First-principles data

We ran hybrid DFT (HSE06) on Na on Al's site in α-Al2O3 (R-3c) (charge +1, spin 3/2, about C3 symmetry, nucleus: O with 4 Al at 1.84 to 2.04 Å, 2.77 Å from the atom with the most spin, mean of 3 alike) (remark: the ground state is unsure) and found that its smallest-magnitude principal value of the ¹⁷O hyperfine tensor is -0.16 MHz, its oxygen-17 hyperfine interaction tensor eigenvalue with the middle absolute value is 0.38 MHz, its ¹⁷O A-tensor eigenvalue of largest magnitude is -3.50 MHz and its core contribution to the ¹⁷O Fermi contact term is 1.07 MHz. We ran r2SCAN with half a core hole on an O atom (neighbours Ga at 1.90 Å (which has 4 O), Ga at 1.90 Å (4 O), Ga at 2.01 Å (5 O), Zn at 2.22 Å (5 O); 2.72 Å from the defect) at an O vacancy (charge +2; the missing O was bonded to 2 Ga and 1 Zn; nearest metals Zn at 2.4 Å, Ga at 2.5 Å, Ga at 2.8 Å, Ga at 2.9 Å and Zn at 3.3 Å) in amorphous Ga-Zn-O with Ga:Zn = 2:1 (broadening width 1 eV, energies corrected to reproduce the experimental peak in ZnO) (remark: such values missed their lab check; a learned potential made the glass) and found that its oxygen K-edge XAS onset (0.25 Mb cross-section threshold) is 532.99 eV, its O K-edge XAS centroid (528–548 eV) is 539.31 eV, its X-ray absorption peak energy E<sub>p</sub> (O K edge, 1st of 3 peaks) is 534.8 eV, its O K-edge absorption peak energy (2nd of 3 peaks) is 537.2 eV and its O K-edge absorption peak energy (3rd of 3 peaks) is 539.4 eV.